Calculations on B3C5Y2 (space group Amm2) with isotropic Eliashberg theory in PBEsol yield a superconducting critical temperature T_c from the isotropic Eliashberg equations of 4.0 K. With DFT-PBEsol, we obtain for KSr2Cu2Cl2 (space group P-6m2) a minimum eigenvalue of the electron-phonon resistivity tensor ρ_e-ph at 300 K of 16.17 micro-ohm cm, a resistivity anisotropy ρ_max/ρ_min of 109.72, a phonon contribution to the electrical resistivity at 77 K (Ziman formula) of 4.70 micro-ohm cm, a phonon-limited temperature coefficient of resistivity α (300 K) of 0.35 % per K, an electron momentum relaxation time at 300 K (Drude model) of 19.4 fs and an unscreened plasma energy ħω_p calculated with the PBEsol functional of 3.24 eV. With DFT-r2SCAN, we obtain for Hf2N2S (space group P63/mmc) a magnetic moment of 0.0 μB per atom. With DFT-HSE06, we obtain for CsO8ScW2 (space group P-3m1) a theoretical band gap of 5.8 eV.